Calculated properties

Within LAK, Al1 As2 In3 P2 (P3m1) is found to have a calculated smallest direct gap of 1.045 eV.
In the lab, BaS (NaCl structure, Fm-3m) shows a smallest direct gap of 3.94 eV (2 K, at X). BaS (P63/mmc) was studied in AM05, where its calculated smallest direct gap equals 2.242 eV.
Within non-SCC DFTB+LJ (tight binding), C16H8N2 (P-1) (at 1 GPa) is found to have a calculated smallest direct gap of 2.037 eV.
Within DFT-HSE06, Cd1 Hg2 S2 Se1 (C2) is found to have a calculated smallest direct gap of 1.721 eV.